Simulation summary

Crystal & Space group & Theory & Result \\
\hline
MgSb2 & Immm & r2SCAN+rVV10 & density 5.73 g/cm³; energy above competing phases 140 meV/atom; cohesive energy 2.60 eV/atom; states at Fermi level 0.37 per eV per atom \\
PdSiSe & Pca21 & r²SCAN & density 6.61 g/cm³; energy above competing phases 137 meV/atom; cohesive energy 4.23 eV/atom \\
CeCuS2 & P21/c & r²SCAN & density 5.50 g/cm³; energy above competing phases 8 meV/atom; cohesive energy 5.08 eV/atom \\
Y2(CN2)3 & C2/m & r²SCAN & density 3.53 g/cm³; energy above competing phases -216 meV/atom; cohesive energy 6.37 eV/atom \\
Ac2Ti2O7 & Imma & r²SCAN & density 7.39 g/cm³; energy above competing phases 146 meV/atom; cohesive energy 6.79 eV/atom \\
AlSn2NbO6 & R3 & r²SCAN & density 4.66 g/cm³; cohesive energy 5.72 eV/atom \\
Mg2AlSi2 & P-3m1 & r²SCAN & density 2.30 g/cm³; energy above competing phases 315 meV/atom; cohesive energy 3.08 eV/atom; states at Fermi level 0.44 per eV per atom \\
Cr3PdN & Pm-3m & OFR2 & density 7.93 g/cm³; states at Fermi level 0.62 per eV per atom \\